DFT results

| crystal | space group | functional | result |
|---|---|---|---|
| rhombohedral Ba₂Mg₅Zn₁₂ | #166 | r²SCAN | absorption of a small sphere in water (400 to 700 nm) 13 μm²/μm³; absorption of a small sphere in water (700 to 1350 nm) 2.8 μm²/μm³ |
| monoclinic MgNiP₄O₁₂ | #15 | r2SCAN+U | bulk modulus 71 GPa |